DFT results

TaNbWMo3 (space group P2_1/m, No. 11)
functional: DFT (r2SCAN)
quadrupole coupling size (Nb): 9.86 MHz
highest NQR line (Nb): 1.58 MHz
field gradient Vzz (W): -1.61 ×10²¹ V/m²
field gradient's asymmetry (W): 0.00

Sc3MnGa3 (space group C2/m, No. 12)
functional: DFT (r2SCAN)
net moment: 0.41 μB per atom

HgV4Te8 (space group F-43m, No. 216)
functional: r2SCAN+rVV10
states at the Fermi level per eV per atom of its element (Hg 5d): 0.006
states at the Fermi level per eV per atom of its element (V 3d): 0.73
states at the Fermi level per eV per atom of its element (Te 5s): 0.002
states at the Fermi level per eV per atom of its element (Te 5p): 0.12

La3ScIn4 (space group P4/mmm)
functional: DFT (r2SCAN)
mean Bader charge (La): 1.16 e
mean Bader charge (Sc): 1.37 e
mean Bader charge (In): -1.21 e

Y3Mn3S8 (space group R-3m, No. 166)
functional: DFT (r2SCAN)
site moments (Y): 0.03 μB

RbAgZn2Cl6 (space group C2/c, No. 15)
functional: r2SCAN+rVV10
field gradient Vzz (Zn): 3.89 ×10²¹ V/m²
field gradient's asymmetry (Zn): 0.80
quadrupole coupling size (Zn): 11.5 MHz
highest NQR line (Zn): 3.14 MHz

Ba13Nb14O42 (space group P-1, No. 2)
functional: DFT (r2SCAN)
electrons per atom (filled shells, Ba 5p): 5.9
band centre from the Fermi level (filled shells, Ba 5p): -13.79 eV
electrons per atom (filled shells, Nb 4d): 2.9
band centre from the Fermi level (filled shells, Nb 4d): -5.25 eV
electrons per atom (filled shells, O 2p): 5.0
band centre from the Fermi level (filled shells, O 2p): -5.55 eV

SrMgZn2Al2 (space group P-3m1)
functional: DFT (r2SCAN)
field gradient Vzz (Sr): -0.94 ×10²¹ V/m²
field gradient's asymmetry (Sr): 0.00
quadrupole coupling size (Sr): 6.91 MHz
highest NQR line (Sr): 1.15 MHz
field gradient Vzz (Mg): -0.02 ×10²¹ V/m²
field gradient Vzz (Zn): 4.66 ×10²¹ V/m²

Ca3Mg3Zn2 (space group P-62m, No. 189)
functional: DFT (r2SCAN)
volume: 26.9 Å³ per atom

Ca2Zn5In (space group Cmcm, No. 63)
functional: DFT (r2SCAN)
mean Bader charge (Ca): 1.37 e
mean Bader charge (Zn): -0.37 e
mean Bader charge (In): -0.87 e

Sr2ScAu4Ga3 (space group P-4m2)
functional: DFT (r2SCAN)
nearest neighbours (Au–Ga): 2.55 Å
nearest neighbours (Sc–Au): 2.75 Å
nearest neighbours (Sr–Ga): 3.40 Å

Hf3Ir2AuAl3 (space group P-62m, No. 189)
functional: DFT (r2SCAN)
volume: 17.4 Å³ per atom

BaGeMoO5 (space group C2/c, No. 15)
functional: r2SCAN+U
mean electron mass: 0.79 electron masses

C8H12ClCu (space group P-1, No. 2)
functional: r2SCAN+rVV10 shifted to the HSE06 gap
refractive index at long wavelengths: 1.70
electronic permittivity: 2.90
refractive index at 589 nm: 1.73
birefringence at long wavelengths: 0.160
birefringence at 589 nm: 0.174
Abbe number: 40

ScZr4Ru (space group C2/m, No. 12)
functional: DFT (r2SCAN)
remark: metallic, and in good metals electrons carry most of the heat
bulk over shear modulus: 2.03
longitudinal sound speed: 5.01 km/s
transverse sound speed: 2.73 km/s
mean sound speed: 3.05 km/s
Debye temperature: 328 K
minimum lattice thermal conductivity: 0.76 W/(m K)

Sc3AuAl3Si2 (space group P-62m)
functional: DFT (r2SCAN)
plasma frequency: 3.33 eV
rms Fermi velocity: 3.63 ×10⁵ m/s
resistivity times mean free path: 17.7 ×10⁻¹⁶ Ω m²
lowest plasma frequency: 2.15 eV
highest plasma frequency: 3.79 eV
resistivity times mean free path along best axis: 14.1 ×10⁻¹⁶ Ω m²